## BAs (space group F-43m) doped with Ge to 2.3×10²¹ cm⁻³ (6.25% substitution of As), neutral dopants in a periodic supercell, lattice constants fixed at the undoped r2SCAN values, -43m site symmetry
r2SCAN results
remark: not checked against measurements
mean Ge nearest-neighbour bond length: 2.081 Å
Ge displacement from the substitutional site: 0.00 Å
average bond length of the replaced host atom before doping: 2.072 Å

## heavily doped AlSb (F-43m) with 3.12% substitution of Sb by Ge ([Ge] = 5.4×10²⁰ cm⁻³), periodically repeated neutral dopants, r2SCAN+rVV10 lattice constants of the pristine host, site symmetry -43m
r2SCAN results
remark: not checked against measurements
mean Ge nearest-neighbour bond length: 2.475 Å
Ge displacement from the substitutional site: 0.00 Å
average bond length of the replaced host atom before doping: 2.667 Å

## heavily doped InSb (F-43m) with 1.56% substitution of Sb by Ge ([Ge] = 2.3×10²⁰ cm⁻³), periodically repeated neutral dopants, r2SCAN+rVV10 lattice constants of the pristine host, site symmetry -43m
r2SCAN results
remark: not checked against measurements
mean Ge nearest-neighbour bond length: 2.626 Å
Ge displacement from the substitutional site: 0.00 Å
average bond length of the replaced host atom before doping: 2.824 Å